C18H15NO4 (space group P-1); r2SCAN+SOC; valence spin splitting: 0.00 meV; valence spin splitting coefficient α: 0.00 eV Å; conduction spin splitting: 0.00 meV; conduction spin splitting coefficient α: 0.00 eV Å
Ti2Pt2GeSi (space group Pm, No. 6); r2SCAN+SOC; valence spin splitting: 0.00 meV; conduction spin splitting: 0.00 meV
FrLa3F10 (space group Fm-3m, No. 225); r2SCAN+SOC; valence spin splitting: 0.00 meV; valence spin splitting coefficient α: 0.00 eV Å; conduction spin splitting: 0.00 meV; conduction spin splitting coefficient α: 0.00 eV Å
NaH2SeI (space group Pmma, No. 51); r2SCAN+SOC; valence spin splitting: 0.00 meV; valence spin splitting coefficient α: 0.00 eV Å; conduction spin splitting: 0.00 meV; conduction spin splitting coefficient α: 0.00 eV Å
ScTiSbO6 (space group P-31c); r2SCAN+SOC; valence spin splitting: 0.00 meV; valence spin splitting coefficient α: 0.00 eV Å; conduction spin splitting: 0.00 meV; conduction spin splitting coefficient α: 0.00 eV Å
CsKC2 (space group Pnma, No. 62); r2SCAN+SOC; valence spin splitting: 0.00 meV; valence spin splitting coefficient α: 0.00 eV Å; conduction spin splitting: 0.00 meV; conduction spin splitting coefficient α: 0.00 eV Å
TaO2F (space group Imma, No. 74); r2SCAN+SOC; valence spin splitting: 0.00 meV; valence spin splitting coefficient α: 0.00 eV Å; conduction split off energy: 0.48 eV; conduction spin splitting: 0.00 meV; conduction spin splitting coefficient α: 0.00 eV Å
Fr2SrF4 (space group I4/mmm, No. 139); r2SCAN+SOC; valence spin splitting: 0.00 meV; valence spin splitting coefficient α: 0.00 eV Å; conduction spin splitting: 0.00 meV; conduction spin splitting coefficient α: 0.00 eV Å